DFT results

Within SevenNet-0 (machine-learned potential), Ni8Zn5HgGe2 (Cmmm) (+1.6% biaxial strain in the (001) plane) is found to have an energy relative to the unstrained structure of 2.592 meV atom⁻¹ and an average in-plane stress (tensile positive) of 2.093 GPa.
Within DFT-r2SCAN, Ga₂Ru₃Mo₃ (No. 160) (+2% biaxial strain in the (0001) plane) is found to have a V/N of 14.8 Å³ per atom.
Hf3Zr3N2 (R32) was studied in N12, where its DOS within ~0.2 eV of EF equals 0.755 states/eV per atom.
Within DFT-r2SCAN, Hf3Ta2Co2 (C2/m) (at 8 GPa) is found to have a DOS within ~0.2 eV of EF of 0.725 states/eV per atom.